DFT results

According to r²SCAN, tetragonal MnCoRhP (P4/nmm) has a formation enthalpy of -0.4 eV atom⁻¹.

According to GGA-PBE, rhombohedral LiLa$_{2}$FeO$_{6}$ (R$\bar{3}$) has a formation enthalpy of -2.5 eV atom⁻¹.